1. TiMo₄ [Fmmm], (010) surface plane, 9.0 Å thick layer: DFT (PBE) E_surf 2.57 J/m²
2. Zr₂TiSe₆, neutral vacant Zr site in a sheet, 36 atoms per supercell: DFT-LDA (remark: doubtful: the moment doesn't fit the electron count, so bands are partly filled on this k-mesh) total magnetization of the cell 1.5 μ_B, highest spin moment of any atom 0.251 μ_B
3. TaWTeS₃, sheet: LDA+SOC (remark: doubtful) WF 5.32 eV
4. ScZnInO₄ [R3m]: MACE-MPA-0 (machine-learned potential) V/N 13.1 Å^3/atom